crystal	symmetry	functional	bulk modulus divided by modulus of rigidity	compressional wave velocity [km/s]	shear wave velocity [km/s]	mean acoustic wave velocity [km/s]	Debye characteristic temperature [K]	lower limit of lattice thermal conductivity [W/m-K]
Au2CuPS4	P1, No. 1	r2SCAN meta-GGA	1.65	2.98	1.73	1.92	209	0.48